{"formula": "diamond-cubic germanium", "case": "substitutional Al atom next to an O interstitial defect (Al_Ge–O_i), defect charge -1, Cs point symmetry, lattice constants taken from experiment", "xc": "RPBE", "d(Al–O) at the defect (64-atom host supercell, 1 k-point) [angstrom]": 1.718}
{"formula": "monoclinic zirconium(IV) oxide", "case": "C replacing O next to Mg replacing Zr (C_O–Mg_Zr), -2 charge state, on the oxygen site with 3 zirconium neighbors between 2.05 and 2.16 Å", "xc": "r²SCAN", "remark": "such values missed their lab check", "initial-state O 1s ΔBE referenced to the defect-free host (1 atom, distance to defect center 3.3 Å, algebraic minimum over 2 nonequivalent sites at that distance) [eV]": -0.42, "initial-state O 1s core-level shift (CLS, binding-energy scale) from pristine bulk for one atom in the shell 3.3 Å from the defect center, higher in value of the shell's 2 site classes [eV]": -0.32, "O 1s E_B(defective) − E_B(pristine) in the initial-state picture for an atom 3.5 Å from the defect centre [eV]": -0.33, "ΔE_B(O 1s) relative to the perfect crystal (initial state, mean of 2 atoms 3.8 Å from the defect centre) [eV]": -0.69}